Computed values

TASK gives interstitial H near the Si0.5Ge0.5/Si(001) interface, with the Si0.5Ge0.5 pseudomorphic (d = 1.4 Å into Si from interface 1, 2-fold Si coordination for q = +1, 1-fold for q = -1) (remark: one site in one model; one charge is only metastable; the same calculation in HSE06 missed its lab check) a defect transition level (0/-1) above E_V of Si0.5Ge0.5 of -0.09 eV.
HSE06 gives the H interstitial at the SiO2/Si0.5Ge0.5(001) interface (Si0.5Ge0.5 strained to Si) (amorphous SiO2 layer, 5.6 Å away from interface 1, bonded to 1 oxygen when the charge is +1 and to 1 silicon when it is -1) (remark: one site in one model; one charge is only metastable; its depth differs with its charge; this method missed its lab check) a defect transition level (0/-1) above E_V of Si0.5Ge0.5 of -0.21 eV, an energy from the 0/-1 defect transition level up to the Si0.5Ge0.5 CBM of 0.94 eV, a 0/-1 CTL referenced to the VBM of amorphous SiO2 of 4.12 eV and an E_C − E_t (0/-1, a-SiO2) of 3.35 eV.